DFT results

Q: What does r2SCAN give for Bi7 Cs3 Se12 (Cm)?
A: The ΔHf is -0.72 eV atom⁻¹.

Q: What does r2SCAN+rVV10 give for Ni7SbAs2 (P63cm)?
A: The ΔHf is -0.16 eV atom⁻¹.

Task: estimate the r2SCAN result for Sc7In3N2 (I4/mmm).
Answer: ΔHf -1.09 eV atom⁻¹

Task: estimate the HSE06 result for Ca3Al2O6 (C3A) (R-3).
Answer: ΔHf -3.07 eV atom⁻¹
Measurements on Ca3Al2O6 (Pa-3) find a formation enthalpy of -3559 kJ/mol (298 K).